DFT results

[DFT-PBEsol] CaMg2Pd9 intermetallic [P4/mmm, tetragonal], point defect In_Mg, 1 in 4: DOS near EF (about ±0.4 eV) = 0.822 states/eV per atom
[DFT-r2SCAN] CrPt6Ga [P4/mmm], Sn substituting for Ga, 1 in 4: DOS near EF (about ±0.4 eV) = 0.888 states/eV per atom, spin polarization near EF = 39.74 %, net spin magnetisation per cell = 12.26 μB, largest atomic spin magnetic moment = 3.249 μB